{"compound": "AgBeGaS3", "space_group": "P-1", "method": "LDA", "effective mass of electrons [m0]": 0.22}
{"compound": "NaLiTaNbO6", "space_group": "R3", "method": "revPBE", "remark": "doubtful", "effective mass of electrons [m0]": 2.22}
{"compound": "GeHf2O6Zn", "space_group": "R3", "method": "r²SCAN", "effective mass of electrons [m0]": 0.71}
{"compound": "WSSe", "space_group": "R3m", "system": "sheet, 2 layers", "method": "WC", "remark": "doubtful", "effective mass of electrons [m0]": 0.37}